crystal  case  method  remark  mean size of the quadrupole coupling C_Q of ⁶⁷Zn (over all) [MHz]  mean size of the quadrupole coupling C_Q of ⁶⁷Zn (over the 9 bonded to 4 O) [MHz]  mean size of the quadrupole coupling C_Q of ⁶⁷Zn (over the 3 bonded to 5 O) [MHz]
a-InGaZnO (In:Ga:Zn = 1:4:1)  12 Zn atoms, melt-quench model no. 3, without defects  HSE06 on r2SCAN geometries  such values missed their lab check; a learned potential made the glass  23.5  24.4  20.8
a-InGaZnO (In:Ga:Zn = 3:2:1)  12 Zn atoms, melt-quench model no. 3, without defects  r2SCAN  such values missed their lab check; a learned potential made the glass  21.2  23.7  13.8